Computed values

DD-PBE0 on HSE06 geometries gives a defect pair of fluorine in an interstitial position and platinum at a substitutional site in diamond cubic elemental silicon (#227) (charge 0, spin 1/2, about Cs symmetry, nucleus: Si with 4 Si at 2.35 to 2.37 Å, 3.81 Å from the atom with the most spin, mean of 2 alike) (remark: sensitive to the k-mesh; the isotropic part lacks core polarization) an isotropic ²⁹Si hyperfine coupling a of -25.7 MHz and an axial ²⁹Si hyperfine coupling b (A∥ = a + 2b) of -3.48 MHz.

LDA predicts that monoclinic Hf0.5Zr0.5O2 (P21/c) with Al on 6.25% of its metal sites, 1.56% of its O sites vacant as charge compensation and an extra 1.56% vacant without it (stress-free, one quasi-random Hf15Zr15Al2O62 cell) (remark: not checked against measurements) has an energy relative to the polar Pca21 phase of -16.8 meV per formula unit.

LDA predicts that wurtzite Zn0.67Mg0.33O with Na on 4.17% of the cation sites and compensating vacancies on 2.08% of the O sites (stress-free, one quasi-random Zn30Mg16Na2O47 cell, uniform polarization reversal through the layered hexagonal structure) (remark: the same calculation in r2SCAN+rVV10 missed its lab check; real films switch at far lower fields) has an intrinsic coercive field from the path's steepest slope (forward) of 10.6 MV/cm and an intrinsic coercive field from the path's steepest slope (backward) of 11.0 MV/cm.

a collision-limit estimate on CCSD(T)//PBE0-D3(BJ) predicts that the gas-phase reaction SeH(SiMe3) → SeH + SiMe3 (remark: not checked against measurements) has a log10 of an upper bound on the high-pressure rate constant in s⁻¹ (200 °C) of -20.9, a log10 of an upper bound on the high-pressure rate constant in s⁻¹ (300 °C) of -14.3 and a log10 of an upper bound on the high-pressure rate constant in s⁻¹ (400 °C) of -9.6.

LAK gives face-centered cubic elemental thallium (r2SCAN structure) (remark: the lattice has imaginary phonons at 295 K in one or more functionals) a ballistic conductance per area (across the (001) plane) of 0.934 ×10¹⁵ S/m², a ballistic conductance per area (across the (110) plane) of 0.907 ×10¹⁵ S/m² and a ballistic conductance per area (across the (111) plane) of 0.963 ×10¹⁵ S/m².

r²SCAN+rVV10 predicts that a surface Al atom (bonded to 4 O; 2.7 Å below the surface's top heavy atom) of amorphous Al2O3 surface at a coverage of 7.2 F atoms per nm² (remark: one small patch, and a learned potential made the glass; the surface is metastable, as it has a lower form) has a shortest bond length Al-O of 1.76 Å and a longest bond length Al-O of 1.82 Å.

HSE06 ΔSCF on r²SCAN geometries gives an O atom (neighbours In at 2.15 Å (which has 6 O), In at 2.19 Å (6 O), In at 2.36 Å (6 O), Zn at 2.39 Å (5 O)) in amorphous In-Ga-Zn-O (In:Ga:Zn = 1:1:4) (defect-free, quenched sample 4) (remark: not checked against measurements; a learned potential made the glass) a core-level O 1s binding-energy shift (relative to its element's mean in the defect-free film) of -0.17 eV.

LAK on r²SCAN geometries predicts that an O atom (bonded to 3 In and 1 Ga at 1.92 to 2.33 Å) in amorphous indium gallium oxide with an atomic In:Ga ratio of 3:1 (defect-free, quenched sample 1) (remark: such values missed their lab check; a learned potential made the glass) has a quadrupole coupling C_Q of ¹⁷O of 0.87 MHz.

PBEsol gives the band of the twist of CH2 bonded to C and S (mixed with the rock of CH3 bonded to C; the lower in wavenumber of 2 such; one mode per cell) at the reacting site after the step EtSH → SEt* + H* (EtSH dissociates at a bond to H) on clean Cu(111) surface (0.9 nm² cell) (remark: not checked against measurements; the product may have lower forms) an infrared intensity (per cell, field normal to the surface) of 0.4 km/mol.

RPBE gives Ni on Pt's site in PtSi (Pnma) (remark: not checked against measurements; the crystal distorts easily, so it may depend on the cell) a formation energy relative to that of Ni's most stable site (extreme Pt-rich limit, where a native defect costs no energy) of 0.00 eV, a formation energy relative to that of Ni's most stable site (extreme Si-rich limit, where a native defect costs no energy) of 0.00 eV and a formation energy relative to that of Ni's most stable site (chemical potentials midway between their two extremes) of 0.00 eV.

r2SCAN gives an O atom (bonded to 1 In, 2 Ga and 1 Zn; 2.93 Å from the defect) at an O vacancy (charge 0; the missing O was bonded to 1 In, 1 Ga and 1 Zn; nearest metals Ga at 1.4 Å, Zn at 1.6 Å, In at 2.4 Å, Ga at 3.1 Å and In at 3.4 Å) in amorphous In-Ga-Zn-O (In:Ga:Zn = 1:3:2) (remark: not checked against measurements; a learned potential made the glass; with the core hole its sign may differ) an initial-state O 1s binding-energy shift (relative to its element's mean in the defect-free film) of 0.06 eV and an initial-state O 1s binding-energy shift (relative to the same atom without the defect) of 0.10 eV.

r²SCAN+SOC predicts that BaAu5 (P6/mmm) (r2SCAN structure) has a ballistic conductance per area (across the (0001) plane) of 0.596 ×10¹⁵ S/m², a ballistic conductance per area (across the (10-10) plane) of 0.411 ×10¹⁵ S/m², a ballistic conductance per area (across the (11-20) plane) of 0.430 ×10¹⁵ S/m² and a ballistic conductance per area (across the (10-11) plane) of 0.557 ×10¹⁵ S/m².

harmonic transition-state theory on RPBE//rev-vdW-DF2 predicts that dissociation of adsorbed SiHI3 into SiHI2* and I* on Si-terminated NiSi2(111) (remark: the saddle is mainly another motion than the bond's breaking; the reactant is unbound in this method, so this means little) has a log10 of the forward rate constant in s⁻¹ (200 °C) of 8.3, a log10 of the forward rate constant in s⁻¹ (300 °C) of 9.1 and a log10 of the forward rate constant in s⁻¹ (400 °C) of 9.6.

DD-RSH-CAM gives hydrogen in an interstitial position in zinc-blende aluminium arsenide a distance from the H atom to its nearest neighbour, As (charge +1) of 1.51 Å.

ωB97M-V//ωB97X-D3(BJ) gives gas-phase bond cleavage of the InF cation yielding In + F⁺ (remark: not checked against measurements) a dissociation energy at 0 K of 12.78 eV.

PBE0-D3(BJ)//ωB97X-D3(BJ) predicts that the gas-phase dissociative ionization e⁻ + FeCpH(CO) → FeCpH + CO⁺ + 2 e⁻ (remark: not checked against measurements) has a thermochemical threshold energy at 0 K of 14.87 eV.

r2SCAN gives a defect pair of hydrogen in an interstitial position and tantalum incorporated on the zirconium sublattice in monoclinic zirconium oxide (#14) (charge 0, C1 symmetry, local vibrational mode: the 3rd highest of 3) an isotope shift of the harmonic wavenumber (¹⁸O in place of ¹⁶O at a nearby O) of -3.3 cm-1.

r²SCAN+rVV10 predicts that the band of the Si-O stretch of O bonded to Ru and Si (mixed with the motion of the slab's own bonds; one mode per cell) at the reacting site after the step O-H* + RuCp2 → O-Ru(C5H5)* + CpH on (101)-oriented alpha-cristobalite SiO2 with 4.9 Q3 Si-OH surface sites per nm² (1.6 nm² cell) (remark: the product may have lower forms) has a mean length of the stretching bonds of 1.592 Å, a Cartesian force constant between the bond's two atoms (along the bond) of 31.0 eV/Å² and a share of the named motion in the band of 70 %.

PBE0-D3(BJ) predicts that the gas-phase reaction Ti(C5Me5)I3 → Ti(C5Me5)I2 + I has a Ti-I distance to the leaving ligand in the reactant of 2.602 Å, a total Wiberg-Mayer bond order to the leaving ligand of 0.99, a relaxed force constant of the bond that breaks of 135 N/m, a Bader charge on the leaving ligand in the reactant of -0.50 e and an electronic dissociation energy to unrelaxed fragments of 292 kJ/mol.

HSE06 gives F on O's site in amorphous InGaZnO4 (at an O site originally bonded to Ga at 1.92 Å, Zn at 2.00 Å, Ga at 2.11 Å, In at 2.25 Å) (remark: a learned potential made the glass; not checked against measurements; one site in one model) a reaction energy of filling the O vacancy (negative if favourable) (from ½F2, charge 0 when empty and +1 when filled, Fermi level at the conduction band minimum) of -5.08 eV and a reaction energy of filling the O vacancy (negative if favourable) (from ½F2, charge +2 when empty and +1 when filled, Fermi level at the conduction band minimum) of -4.73 eV.

optB88-vdW//rev-vdW-DF2 predicts that the reaction AlFI2* → AlI2* + F* on Al-terminated γ-TiAl(110) (remark: the same calculation in rev-vdW-DF2 missed its lab check) has an activation barrier from the adsorbed reactant of 0.52 eV and an energy of the transition state relative to the gas-phase reactant of -1.83 eV.

scalar-relativistic ωB97M-V predicts that a pair of neutral C and Sc atoms in vacuum (lowest electronic state found, relative to the separate atoms) (remark: not checked against measurements) has an interaction energy (0.8 Å apart) of 61.50 eV, an interaction energy (0.9 Å apart) of 34.26 eV, an interaction energy (1 Å apart) of 18.68 eV, an interaction energy (1.1 Å apart) of 9.747 eV, an interaction energy (1.2 Å apart) of 4.561 eV and an interaction energy (1.3 Å apart) of 1.415 eV.

PBE0-D3(BJ)//ωB97X-D3(BJ) predicts that the gas-phase dissociative electron attachment e⁻ + Se(NEtMe)(OH) → Se(NEtMe)⁻ + OH (remark: not checked against measurements) has a thermochemical threshold energy at 0 K of 1.13 eV.

r²SCAN+rVV10 predicts that Ba-doped polar orthorhombic HfO2 (Pca2₁) with Ba on 3.12% of cation sites and charge-compensating vacancies on 1.56% of O sites ((001) film at +1% biaxial strain, one quasi-random Hf31BaO63 cell) has a volume per cation site of 33.89 Å³, a mean polar displacement of the anions from their fluorite sites of 0.279 Å and a mean in-plane stress (positive if tensile) of 4.3 GPa.